DFT results

At the HSE06 level, V4AgGaC2 [P-6m2] (remark: doubtful: it includes the strain energy of another functional's geometry) shows a formation energy per atom of -0.47 eV per atom. According to PBEsol, AuGa2LaPt [#129] has a formation energy per atom of -0.87 eV per atom. At the HSE06 level, LaNbPO [P4/nmm] (remark: doubtful: it includes the strain energy of another functional's geometry) shows a formation energy per atom of -2.13 eV per atom. According to r2SCAN, BiC2GeTi4 [#187] has a formation energy per atom of -0.75 eV per atom. According to r2SCAN, SbZn2Zr [#119] has a formation energy per atom of -0.35 eV per atom. At the PBEsol level, NbPt4Pd2 [C2/m] shows a formation energy per atom of -0.39 eV per atom. According to MACE-MPA-0 (machine-learned potential), Bi4O11Ta2 [#2] has a formation energy per atom of -2.14 eV per atom. At the PBEsol level, BaCa3Se4 [Imma] shows a formation energy per atom of -1.99 eV per atom.